Calculations on the recoil ejection of Hf(NH3) from the surface of aminated monoclinic HfO2(001), with 3.8 bridging NH2 and 3.8 bridging OH per nm², then modified (added HF: 0.9 per nm²) (kick along the outward normal to the group Hf(NH3) as a whole, which has 5 Hf-O and 1 Hf-F bonds to the surface and whose Hf lies 2.72 Å below the highest atom, 1.06 nm² cell at 0 K, one trajectory after a recoil of 19.27 eV, the departing fragment being the kicked atoms with any ligands that hung on them, less any that have broken away) with r2SCAN molecular dynamics (remark: may be off, as the trajectory didn't conserve energy well) yield a force pulling the departing fragment back (at 130.3 fs) of 0.83 eV/Å, a force pulling the departing fragment back (at 161.8 fs) of 1.15 eV/Å, a force pulling the departing fragment back (at 196.3 fs) of 3.28 eV/Å, a force pulling the departing fragment back (at 241.3 fs) of 0.39 eV/Å, a force pulling the departing fragment back (at 292.3 fs) of -2.27 eV/Å and a force pulling the departing fragment back (at 347.8 fs) of 0.81 eV/Å. With r2SCAN molecular dynamics, we obtain for the recoil ejection of Si from the surface of reconstructed amorphous SiO2 with OH (kick along the outward normal to the Si atom and not to its ligands, which has 4 Si-O bonds to the surface or its ligands and lies 2.57 Å below the highest atom, 1.45 nm² cell at 0 K, one trajectory after a recoil of 29.8 eV, the departing fragment being the kicked atoms with any ligands that hung on them, less any that have broken away) (remark: a learned potential made the glass) a force pulling the departing fragment back (at 5.92 fs) of 6.32 eV/Å, a force pulling the departing fragment back (at 12.6 fs) of 5.90 eV/Å, a force pulling the departing fragment back (at 19.4 fs) of 4.26 eV/Å, a force pulling the departing fragment back (at 27.54 fs) of 3.83 eV/Å, a force pulling the departing fragment back (at 35.98 fs) of 2.63 eV/Å and a force pulling the departing fragment back (at 45.77 fs) of 1.93 eV/Å.